When In4Al3As2Sb5 (R3m) is calculated with MACE-MPA-0 (machine-learned potential), the elastic modulus C44 is 17.06 GPa, the ν (Hill average) is 0.309, the Vickers hardness (empirical model) is 3.029 GPa, the longitudinal sound velocity vl (polycrystalline) is 3.845 km s⁻¹, the S-wave velocity of the polycrystalline material is 2.023 km s⁻¹ and the ΘD (elastic) is 213.4 K.